Simulation summary

gaseous CoHCl2I by PBE0-D3(BJ)//ωB97X-D3(BJ) (remark: spin-contaminated; a species has a lower, rearranged form) -> energy of the quartet relative to the doublet 5.2 kJ/mol